Computed values

formula	symmetry	theory	result
TiVSnC (titanium vanadium tin carbide)	P3̄m1	DFT-r2SCAN	states at the Fermi level 0.46 per eV per atom
Rb₂Zn₃PdF₁₂ (rubidium zinc palladium fluoride)	R3̄m	DFT-r2SCAN	energy above hull 50 meV/atom; cohesive energy 3.56 eV/atom; density 4.13 g/cm³
CaTi(PO₄)₂	P3̄m1	DFT-r2SCAN	distance to the next valence band 0.00 eV
NaHf₂Te₄ (sodium hafnium telluride)	P2/m	r²SCAN+rVV10	mean Bader basin volume (Na) 9.7 Å³; mean Bader basin volume (Hf) 15.2 Å³; mean Bader basin volume (Te) 43.0 Å³